DFT results

| Crystal | Space group | System | Functional | Result |
|---|---|---|---|---|
| CrMn3S6 | R-3 | Pb substituting for Mn (site 2 of 2), 1 in 9 | HSE06 hybrid DFT | electronic density of states near the Fermi level (within about 0.4 eV) 0.235 states/eV per atom; electron spin polarization in an energy window around E<sub>F</sub> 74.27 %; total spin moment m<sub>s</sub> of the cell 22.78 Bohr magnetons; maximum atom-resolved spin moment 4.500 Bohr magnetons |
| B2 RuV | - | Cu<sub>V</sub> defect, 6.25% Cu | DFT (PBEsol) | electronic density of states near the Fermi level (within about 0.4 eV) 1.281 states/eV per atom |
| Ag<sub>3</sub>F<sub>7</sub>Fe | Cm | - | r2SCAN meta-GGA | electronic density of states near the Fermi level (within about 0.4 eV) 0.301 states/eV per atom; electron spin polarization in an energy window around E<sub>F</sub> 63.92 %; maximum atom-resolved spin moment 4.094 Bohr magnetons |
| BaRh<sub>6</sub>Si<sub>4</sub> | P-6m2 | Ge<sub>Si</sub> defect (9-fold site), 1 in 12 | HSE12s | electronic density of states near the Fermi level (within about 0.4 eV) 0.265 states/eV per atom |